Simulation summary

compound & symmetry & case & theory & remark & computed band gap [eV] & expt. \\
\hline
La1 O8 Ta2 Y1 & P2/c & (2+2) SL & DFT-HSE06 & - & 5.58 & - \\
Co8 Fe2 Nb1 W1 & P$\bar{4}$m2 & (1+1) SL & DFT-HSE06 & - & 0.00 & - \\
Ga1 In1 Zr2 & Cmmm & - & DFT-r2SCAN & - & 0.00 & - \\
LuScH2Br4 & P-3m1 & 2 + 2 superlattice & rev-vdW-DF2 & - & 2.58 & - \\
Sc2SeSF2 & P21/m & 4 + 4 superlattice & HISS+SOC & - & 1.58 & - \\
Ir3 V1 & Pm$\bar{3}$m & - & DFT-PBEsol & - & 0.00 & - \\
Co2 Ge2 Hf1 & I4/mmm & - & DFT-r2SCAN & - & 0.00 & - \\
Cs1 K1 N4 V2 & F$\bar{4}$3m & - & AM05 & - & 0.58 & - \\
AgIn2 & P63/mmc & - & DFT-HSE06 & - & 0.00 & AgIn2 (C16, I4/mcm): band gap 0 eV (a metal, no gap) \\
WSTe & - & sheet & DFT (LDA) & - & 1.27 & - \\
Mg2 S1 Se1 & Pca2$_{1}$ & (2+2) SL & B1WC & - & 3.90 & - \\
Mg2Cd2CoCu3 & P4/mmm & 2 + 2 superlattice & HSEsol & - & 0.00 & - \\
Au3 Mo2 Pd3 & Pmmm & (1+1) SL & DFT-r2SCAN & - & 0.00 & - \\
Cr2 Rh3 Ru3 Zn4 & Pmmm & (2+2) SL & DFT-PBEsol & - & 0.00 & - \\
TiSnO4 & Pca21 & 2 + 2 superlattice & r2SCANh & - & 4.10 & - \\
Au1 O1 & C2/m & - & HSE06+D3(BJ) & - & 0.73 & - \\
GeIBr & P3m1 & 1 + 1 superlattice & DFT-HSE06 & - & 2.82 & - \\
Ga1 In1 Se3 & R3m & - & r2SCAN+D3(BJ) & - & 0.77 & - \\
ScCoC2 & Amm2 & - & rVV10 & - & 0.00 & - \\
Bi1 Cd1 N1 Sr2 & P4/mmm & - & TASK & - & 0.00 & - \\
Mg2 S1 Se3 Zn2 & Fmm2 & (1+1) SL & r2SCAN50 & - & 5.54 & - \\
Co1 Pd1 Si2 & Pmn2$_{1}$ & (2+2) SL & HSE12 & - & 0.00 & - \\
Sb2SSe2 & - & sheet, two layers, turned 180°, Se over Se & DFT (LDA) & - & 0.32 & - \\
C1 Zr4 & Pm$\bar{3}$m & - & HSE03 & - & 0.00 & - \\
Co1 Si1 Sm1 & P4/nmm & - & PBEsol+DMFT & 4f levels left out & 0.00 & - \\
Cu1 Ni1 & P$\bar{6}$m2 & (3+3) SL & SOGGA & - & 0.00 & - \\
inverse Heusler Fe$_{2}$NiAl & - & - & PBEsol+DMFT & - & 0.00 & - \\
CrIr3 & Pm-3m & - & WC & - & 0.00 & - \\
BaSb2 & P21/m & - & DFT-PBEsol & - & 0.00 & - \\
Ca1 S3 Sn2 & P$\bar{3}$m1 & - & DFT-HSE06 & - & 0.89 & - \\
Mo3 Ta2 W3 & Pmmm & (1+1) SL & DFT-HSE06 & - & 0.00 & - \\
Co1 Cu6 Ir1 Ni1 Pt1 & P1 & (2+2) SL & DFT-r2SCAN & - & 0.00 & - \\